{"formula": "a Ga dangling bond (backed by three N) near the interface of Al2SiO5 on GaN(0001)", "case": "0.9 Å into the GaN from interface 1, the Ga face, (0001), of GaN against Al2SiO5, total charge 0, reaction: Ga-H + H′2 → Ga-H′ + HH′", "xc": "r²SCAN+rVV10", "remark": "one path at one site in one model; not checked against measurements", "energy of the initial state relative to the neutral passivated site alone and H2 in the gas [eV]": 0.86, "energy of the transition state relative to the neutral passivated site alone and H2 in the gas [eV]": 1.79, "energy of the final state relative to the neutral passivated site alone and H2 in the gas [eV]": 1.13}
{"formula": "fluorite CaF2", "case": "gold interstitial, dopant-favourable growth limit, μ_Au − μ_Au(elemental) = 0 eV", "xc": "r²SCAN with HSE06 band edges", "remark": "a lower state may be missing; the guest may have taken a host atom's site; not checked against measurements", "formation energy with Fermi level at valence band top (charge +2) [eV]": -1.69, "formation energy with Fermi level at valence band top (charge -1) [eV]": 11.98}
{"formula": "polar orthorhombic (Pca21) ZrO2 with Ba on 3.12% of the cation sites and Mo on 3.12% of the cation sites", "case": "stress-free, one quasi-random Zr30BaMoO64 cell, uniform polarization reversal with the polar and spacer layers swapping roles", "xc": "r²SCAN+rVV10", "remark": "not checked against measurements", "switching barrier [meV per formula unit]": 27.0, "energy of the reversed state relative to the start, with the dopants left in place [meV per formula unit]": 1.0, "spontaneous polarization (half the charge switched along c) [μC/cm²]": 51.6}
{"formula": "bare Ta(110)", "case": "W atom (in Cl4W; bonded to 4 Cl, and to 4 Ta of the surface) of the adsorbed product of the step WCl5 → WCl4* + Cl*, coverage 0.81 per nm²", "xc": "r²SCAN ΔSCF on r²SCAN+rVV10 geometries", "remark": "not checked against measurements; the product may have lower forms; less sure for a transition metal in a compound", "core-level W 4f7/2 binding-energy shift (relative to W bonded to 6 F in gaseous WF6, after adding the adsorbate-free surface's work function) [eV]": -9.91, "initial-state part of the W 4f7/2 shift (relative to W bonded to 6 F in gaseous WF6, after adding the adsorbate-free surface's work function) [eV]": -5.59, "final-state (screening) part of the W 4f7/2 shift (relative to W bonded to 6 F in gaseous WF6, after adding the adsorbate-free surface's work function) [eV]": -4.32}
{"formula": "GaAs", "sg": "F-43m", "case": "Li_i at the 90° As-core Shockley partial, Burgers vector 1/6⟨112⟩, line along ⟨110⟩, glide plane (111), core structure: glide set, with the double-period reconstruction, one defect per 16.0 Å of line", "xc": "dielectric-dependent r²SCAN hybrid on r²SCAN geometries", "remark": "the same calculation in r2SCAN missed its lab check in Si; the core shifts or is rebuilt, so it depends on the defects' spacing; includes the potential of a charged line, which depends on the cell", "binding energy to the dislocation (positive if they attract, Fermi level at mid-gap, charge -3 at the core and +1 in the bulk) [eV]": 0.51}
{"formula": "a-InGaZnO (In:Ga:Zn = 3:1:1)", "case": "Ga atom (bonded to 5 O; 3.92 Å from the defect) at interstitial H (charge -1; as H on metal; nearest metals In at 1.8 Å, In at 2.0 Å, Ga at 3.2 Å, Zn at 3.3 Å and Ga at 3.5 Å)", "xc": "r2SCAN meta-GGA", "remark": "such values missed their lab check; a learned potential made the glass; usually not the lowest form at this charge", "quadrupole coupling C_Q of ⁷¹Ga [MHz]": -20.8, "field-gradient asymmetry η": 0.58}
{"formula": "magnesium-doped 4H-SiC (P6_3mc) containing 1.3×10²¹ cm⁻³ of substitutional Mg_C (2.78% of that sublattice)", "case": "periodic array of neutral dopants, site beside 4 Si (quasi-cubic), at the undoped r2SCAN lattice, site symmetry 1, no spin-orbit coupling", "xc": "HSE06 on r²SCAN geometries", "remark": "not checked against measurements; another form is close in energy, and other methods may prefer it", "calculated mean energy of the second-lowest impurity band in the gap (above the valence band edge) [eV]": 2.01, "calculated bottom of the second-lowest impurity band in the gap (above the valence band edge) [eV]": 1.93, "calculated top of the second-lowest impurity band in the gap (above the valence band edge) [eV]": 2.13, "filling of the second-lowest impurity band in the gap [%]": 100, "share on Mg of the second-lowest impurity band in the gap [%]": 3, "share on Mg's neighbors of the second-lowest impurity band in the gap [%]": 35}
{"formula": "gaseous PtF(acac)", "case": "name: (acetylacetonato)fluoroplatinum", "xc": "ωB97M-V//ωB97X-D3(BJ)", "change in the cation's energy on relaxing from the neutral's geometry [eV]": -0.24, "change in the anion's energy on relaxing from the neutral's geometry [eV]": -0.49}
{"formula": "HCl adsorbed on Si-terminated NbSi2(10-12) precovered with 5.2 Cl per nm²", "case": "1.53 nm² cell", "xc": "rev-vdW-DF2", "net Bader charge on the adsorbate [e]": -0.02, "work function change on adsorption [eV]": 0.05, "highest harmonic wavenumber of the adsorbate [cm-1]": 2540}
{"formula": "gas-phase abstraction pathway from Si(CH3)4 + F to Si(CH2)(CH3)3 + HF", "xc": "CCSD(T)//ωB97X-D3(BJ)", "reaction enthalpy at 298 K [kJ/mol]": -143.6}
{"formula": "vapor-phase ligand metathesis of Ti(CH3)3Cl with Al(CH3)3 giving Ti(CH3)4 and Al(CH3)2Cl", "xc": "PBE0-D3(BJ)//ωB97X-D3(BJ)", "remark": "not checked against measurements", "reaction enthalpy at 298 K [kJ/mol]": 31.9}
{"formula": "amorphous In-Ga oxide (In:Ga = 1:5)", "case": "O atom (bonded to 3 Ga; 3.27 Å from the defect) at interstitial H (charge +1; as a hydroxyl; nearest metals Ga at 2.3 Å, Ga at 2.5 Å, Ga at 2.5 Å, Ga at 2.7 Å and Ga at 3.2 Å)", "xc": "HSE06 on r²SCAN geometries", "remark": "such values missed their lab check; a learned potential made the glass", "quadrupole coupling C_Q of ¹⁷O [MHz]": 3.29}